Simulation summary

We ran rev-vdW-DF2 on BaLa₂Pt₃Sn₃ [R32, No. 155] and found that its enthalpy of formation is -0.91 eV per atom.
When LaMg2Ag4 [I4/mmm] is calculated with PET-OMAD-S (machine-learned potential), the bulk modulus B is 64 GPa.